isolated neutral He–Sn atom pair, lowest electronic state found, positive if the Sn end is positive by scalar-relativistic r²SCAN -> permanent dipole moment (PDM) at R = 0.1 Å -0.35 D, permanent dipole moment (PDM) at R = 0.125 Å -0.39 D, permanent dipole moment (PDM) at R = 0.15 Å -0.41 D, permanent dipole moment (PDM) at R = 0.2 Å -0.38 D, permanent dipole moment (PDM) at R = 0.25 Å -0.41 D, permanent dipole moment (PDM) at R = 0.3 Å -0.46 D
isolated neutral N–I atom pair, lowest electronic state found, head-on collision, by centre-of-mass energy by scalar-relativistic CCSD(T) (remark: not checked against measurements) -> internuclear separation at closest approach for E = 1 eV 1.576 Å, internuclear separation at closest approach for E = 3 eV 1.499 Å, internuclear separation at closest approach for E = 10 eV 1.351 Å, internuclear separation at closest approach for E = 30 eV 1.167 Å, internuclear separation at closest approach for E = 100 eV 0.923 Å, internuclear separation at closest approach for E = 300 eV 0.677 Å
pristine (100) surface of TiN, reaction MoCl5 → MoCl5* (between the inhibitors) at a full inhibitor layer of methanethiol (bound by MeSH → CH3S* + ½ H2; 6.2 per nm²), 1.78 nm² cell by r²SCAN+rVV10 (remark: not checked against measurements; the top may be a constrained point on the way into the layer) -> saddle-point energy relative to the isolated reactants -1.27 eV
surface reaction SiH2N(C(CH3)(NCH3))(CH3)(ads) → Me-amd(ads) + SiH2(ads) on NiSi(111) (Ni/Si termination), Me-amd: N,N'-dimethylacetamidinate by rev-vdW-DF2 (remark: this method missed its lab check) -> intrinsic activation energy of the surface step, from the adsorbed reactant 0.91 eV
Σ7 (321)[-111] symmetric tilt grain boundary in fcc Rh by DFT-r2SCAN (remark: this method missed its lab check) -> E_GB 1.348 J/m2, interfacial excess volume per unit area 0.25 Å
Ta [Im-3m], Pb on Ta's site at the top of the slip by 1/2[1-11] on (110) by RPBE on r²SCAN geometries (remark: not checked against measurements) -> E_seg at the site nearest the fault plane, negative for binding -0.062 eV
sapphire (Al2O3), hydrogen-vacancy pair (H_i–v_Al), charge -1, spin 1/2, about C1 symmetry by PBEsol on HSE06 geometries -> summed spin population Σρ(Al) 0.00 electrons, summed spin population Σρ(H) 0.00 electrons, summed spin population Σρ(O) 1.00 electrons
polar orthorhombic (Pca21) HfO2 with Ce on 6.25% of the cation sites, clamped to the polar phase's (111) plane at -1% biaxial strain, in its own lowest orientation, one quasi-random Hf30Ce2O64 cell by r²SCAN+rVV10 -> average QTAIM atomic charge of Ce 2.41 e, average QTAIM atomic charge of Hf 2.73 e, average QTAIM atomic charge of O -1.35 e
CaPd2Ge2 [I4/mmm, no. 139], r2SCAN structure by PBEsol + Boltzmann transport with a constant mean free path (remark: the same calculation in r2SCAN missed its lab check) -> apparent carrier conc. n_Hall at 295 K (from magnitude of avg. R_H) 10.7 ×10²² cm⁻³, Hall mobility μ_H at 295 K per nanometer of mean free path 0.522 cm2/V·s
gaseous AlH2Br, name: bromodihydridoaluminium by binary-encounter-Bethe (BEB) theory on Hartree-Fock orbitals with an ωB97M-V threshold (remark: not checked against measurements) -> maximum total EI cross section 7.92 Å², electron energy E_max at peak ionization cross section 58 eV
amorphous oxide with a metal composition of In:Ga:Zn = 5:1:6, Zn atom (bonded to 4 O; to 5 O without the defect; 3.53 Å from the defect) at interstitial H (charge -1; as a hydroxyl; nearest metals In at 2.6 Å, Zn at 2.6 Å, In at 2.7 Å, Zn at 2.7 Å and In at 2.8 Å) by DFT-r2SCAN (remark: not checked against measurements; a learned potential made the glass; the structure isn't a minimum in HSE06; it may ionize in a larger cell; metals trap two of the electrons, and in HSE06 such forms are almost never as stable as charge +1; without the cell's charged background, about 0.2 eV higher per unit of positive charge; with the core hole its sign may differ) -> initial-state contribution to the Zn 1s binding energy shift from the average over Zn atoms in the defect-free film 0.18 eV, Zn 1s binding energy shift in the initial-state approximation, relative to the same atom without the defect 0.28 eV
O vacancy with added Cl near the interface of orthorhombic Hf0.5Zr0.5O2(100) on amorphous SiO2, 0.3 Å into the orthorhombic Hf0.5Zr0.5O2 from interface 1 by HISS (remark: one site in one model; includes a wider rearrangement of the stack; the same calculation in HSE06 missed its lab check) -> (+3/+1) charge transition level above the VBM of orthorhombic Hf0.5Zr0.5O2 1.37 eV, (+1/-1) charge transition level above the VBM of orthorhombic Hf0.5Zr0.5O2 5.29 eV
Ge + Ge system (two neutral atoms in free space), lowest electronic state found, classical scattering by the repulsive part of the potential, by centre-of-mass energy by scalar-relativistic CCSD(T) (remark: not checked against measurements) -> momentum-transfer cross section at 100 eV 3.67 Å², momentum-transfer cross section at 300 eV 2.34 Å²
dipolar dissociation (DD) channel e⁻ + Rh(CO)3(NO) → [NO]⁻ + [Rh(CO)3]⁺ + e⁻ (gas phase) by ωB97M-V//ωB97X-D3(BJ) (remark: not checked against measurements; far from the other functionals) -> thermodynamic threshold energy at 0 K 8.29 eV
AlCpCl2 adsorbed on Al-terminated Al3Ta(110) by rev-vdW-DF2 -> smallest bond length between Al of the adsorbate and Ta of the surface 2.70 Å, nearest-neighbour distance from adsorbate Al to surface Al 2.85 Å, smallest bond length between Cl of the adsorbate and Al of the surface 2.42 Å, r(Al–C) within the adsorbate 2.11 Å, length of the longest C-C bond within the adsorbed species 1.44 Å, r(Al–Cl) within the adsorbate 2.36 Å
bare (001) surface of C54-TiSi2, surface Ti atom (bonded to 8 Si, and to N of the adsorbate; 0.1 Å below the adsorbate-free surface's top heavy atom) beside reacted N2O (split into N2 (on Ti) and O (on Si and Ti)), coverage 0.64 per nm² by r²SCAN ΔSCF on r²SCAN+rVV10 geometries (remark: its lab check passed, but had no case like this; the thin slab distorts; the surface is metastable, as it has a lower form; its calibration, in a metal, may not carry over; other products may be lower) -> titanium 2p3/2 electron binding energy below the Fermi level after calibration against a single experimental peak 453.61 eV
the gas-phase reaction Sn(NEt2)4 → SnH(NEt2)3 + EtN=CHMe by ωB97M-V//PBE0-D3(BJ) (remark: not checked against measurements) -> enthalpy change of the reaction at 298 K 79.0 kJ/mol, Gibbs energy change on reaction at 298 K and 1 bar 17 kJ/mol, Gibbs energy change on reaction at 500 K and 1 bar -25 kJ/mol, Gibbs energy change on reaction at 700 K and 1 bar -67 kJ/mol
reaction MoO2Cl2* + Si* → MoO2Cl* + SiCl* on Mo/Si-terminated tetragonal MoSi2(110) by harmonic transition-state theory on rev-vdW-DF2 (remark: this method missed its lab check on barriers) -> log₁₀(k_1/s⁻¹), forward step, per site with θ = 1 for each adsorbed reactant, T = 200 °C 4.2, log₁₀(k_1/s⁻¹), forward step, per site with θ = 1 for each adsorbed reactant, T = 300 °C 5.8, log₁₀(k_1/s⁻¹), forward step, per site with θ = 1 for each adsorbed reactant, T = 400 °C 7.0, log10 of the reverse rate constant in s⁻¹ at 300 °C, per site at unit coverages 8.6
N at a subsurface interstitial site of Al(111), 2.0 N atoms/nm², most stable site up to 2.15 Å deep by RPBE on rescaled rev-vdW-DF2 geometries (remark: the same calculation in rev-vdW-DF2 missed its lab check on pure metals) -> absorption energy of N relative to NH3(g) − 3/2 H2(g) (negative = exothermic) 0.30 eV, energy relative to the N adatom 0.20 eV
splitting of chemisorbed SiHF3 into adsorbed SiHF2 and a fluorine adatom on Si-terminated TaSi2(10-12) by r²SCAN+rVV10//rev-vdW-DF2 (remark: the same calculation in rev-vdW-DF2 missed its lab check; a lower path, on which other bonds change too, may exist) -> intrinsic activation energy of the surface step, from the adsorbed reactant 0.83 eV, transition-state energy referenced to the vapour-phase reactant 0.57 eV
polar o-HfO2 with 50% of the cations replaced by Zr, stress-free, one quasi-random Hf16Zr16O64 cell, uniform polarization reversal with the polar and spacer layers swapping roles by DFT-PBEsol (remark: not checked against measurements; another path to the same state is lower) -> polarization reversal barrier 97.7 meV per formula unit
bare copper(111), reaction [C4H9S]* + MoO2Cl2 → Cl* + [C4H9S]MoO2Cl at a full inhibitor layer of butanethiol (bound by BuSH → C4H9S* + ½ H2; 6.1 per nm²), less one molecule per cell,, 1.48 nm² cell, gas at 10 Pa by transition-state theory on r²SCAN+rVV10 (remark: not checked against measurements; from a constrained structure, not a true saddle; the top may be a constrained point on the way into the layer; with estimated vibrations) -> Arrhenius E_a of the reaction from the adsorbed state at 400 °C 0.64 eV, log₁₀ of the Arrhenius prefactor for the surface reaction starting from the adsorbed state, in s⁻¹, at 400 °C 12.4, log10 of the rate constant from the adsorbed state in s⁻¹ at 400 °C 7.6, decadic logarithm of the reverse reaction rate constant, k in s⁻¹, at 400 °C 10.1, log10 of the reactive sticking probability at 400 °C -2.2
surface reaction H2O(ads) + O(ads) → 2 OH(ads) on Al/Ni-terminated NiAl(110) by harmonic transition-state theory on optB88-vdW//rev-vdW-DF2 (remark: the same calculation in rev-vdW-DF2 missed its lab check on barriers) -> log₁₀(k_1/s⁻¹), forward step, per site with θ = 1 for each adsorbed reactant, T = 200 °C 10.5, log₁₀(k_1/s⁻¹), forward step, per site with θ = 1 for each adsorbed reactant, T = 300 °C 10.8, log₁₀(k_1/s⁻¹), forward step, per site with θ = 1 for each adsorbed reactant, T = 400 °C 11.0, log10 of the reverse rate constant in s⁻¹ at 300 °C, per site at unit coverages 9.5
AlHCl → AlCl + H (gas phase) by PBE0-D3(BJ)//ωB97X-D3(BJ) (remark: not checked against measurements) -> energy required to break the bond at T = 0 K 1.54 eV